Calculated properties

## TaRuFeZn [F-43m]
DFT-PBEsol results
elastic constant C12: 193.1 GPa
elastic constant C44: 122.0 GPa
largest spin moment on one atom: 0.683 μB
Poisson's ratio (Hill average): 0.325
longitudinal speed of sound in a polycrystal: 5.370 km/s
transverse speed of sound in a polycrystal: 2.735 km/s

## Co₂GaGe [#225]
DFT-PBEsol results
elastic constant C12: 152.0 GPa
elastic constant C44: 60.22 GPa
largest spin moment on one atom: 0.641 μB
Poisson's ratio (Hill average): 0.358
longitudinal speed of sound in a polycrystal: 5.416 km/s
transverse speed of sound in a polycrystal: 2.545 km/s

## TaFeIrAl [#216]
DFT-PBEsol results
elastic constant C12: 218.4 GPa
elastic constant C44: 118.5 GPa
largest spin moment on one atom: 1.077 μB
Poisson's ratio (Hill average): 0.359
longitudinal speed of sound in a polycrystal: 5.041 km/s
transverse speed of sound in a polycrystal: 2.361 km/s

## Pd₂Ni [#139]
DFT-PBEsol results
elastic constant C12: 127.3 GPa
elastic constant C13: 182.5 GPa
elastic constant C33: 254.2 GPa
elastic constant C44: 113.7 GPa
largest spin moment on one atom: 0.870 μB
Poisson's ratio (Hill average): 0.336

## VAu₃ [#139]
DFT-PBEsol results
remark: not the ground state
elastic constant C12: 142.2 GPa
elastic constant C13: 150.3 GPa
elastic constant C33: 197.7 GPa
elastic constant C44: 74.08 GPa
largest spin moment on one atom: 2.007 μB
Drude plasma energy (mean over directions): 3.736 eV

## CsBC [#187]
DFT-PBEsol results
remark: doubtful
elastic constant C12: 95.26 GPa
Poisson's ratio (Hill average): 0.199

## ReFeCo [#156]
DFT-PBEsol results
elastic constant C12: 216.5 GPa
elastic constant C13: 125.2 GPa
elastic constant C33: 443.0 GPa
elastic constant C44: 99.01 GPa
largest spin moment on one atom: 1.956 μB
Poisson's ratio (Hill average): 0.305

## Ni₂AuAg [#225]
DFT-PBEsol results
elastic constant C12: 173.8 GPa
elastic constant C44: 109.0 GPa
largest spin moment on one atom: 0.230 μB
Poisson's ratio (Hill average): 0.394